Calculated properties

Task: estimate the r2SCAN result for URuGa [P-62m].
Answer: equilibrium crystal shape (ECS) elongation 1.03, flatness of the equilibrium crystal habit 1, proportion of the equilibrium particle surface occupied by the dominant facet type 40 %, average surface energy of the equilibrium crystal shape 1.39 J/m^2, formation energy at a particle size of 5 nm -0.258 eV per atom and Wulff shape sphericity Ψ 0.96

Task: estimate the an independent-particle absorption spectrum (r2SCAN, shifted to HSE06's gap) result for ScSbTe3 [R3m] (gap: HSE06, wavelength: 589, thickness: 500).
Answer: calculated offset of the absorption edge above E_g 0.08 eV, n at 589 nm 4.70 and birefringence at 589 nm 0.234

Task: estimate the r2SCAN+rVV10 result for AlSiTe [R-3m].
Answer: shear elastic modulus 22 GPa and elastic modulus 55 GPa

Q: What does r2SCAN give for a (310)-oriented surface of Co4RuGa [C2/m]?
A: The E_surf is 1.97 J/m^2.

Q: What does r2SCAN+rVV10 give for the (20-1) surface of Tm5Te8 [C2/m]?
A: The E_surf is 0.55 J/m^2.

Task: estimate the r2SCAN+rVV10, without spin-orbit coupling, over all directions result for LiAlGeSe4 [I-4].
Answer: electron band mass 0.55 m_0

Q: What does r2SCAN+rVV10 give for Ag2BeGeTe4 [I-4]?
A: The heat of formation is -0.16 eV per atom.

Q: What does r2SCAN give for spinel cadmium indium oxide [Fd-3m]?
A: The electronic part of the relative permittivity at the r²SCAN level is 4.38.

Task: estimate the r2SCAN result for the (011) surface of SrPt7(SO4)8 [P-1] (remark: perhaps lowered by a distortion).
Answer: E_surf 0.59 J/m^2

Q: What does HSE06 give for TlBO3 [R-3c]?
A: The calculated bandgap is 2.30 eV.

Q: What does HSE06 give for Cs3Ta(O2)4 [I-42m]?
A: The magnetization M is 0.00 μ_B/atom.

Q: What does r2SCAN give for BaCuSi [P63/mmc]?
A: The theoretical density is 5.04 g cm⁻³, the E_compound − E_competing phases is 69 meV atom⁻¹, the atomisation energy per atom is 3.84 eV per atom and the DOS at the Fermi level is 0.66 per eV per atom.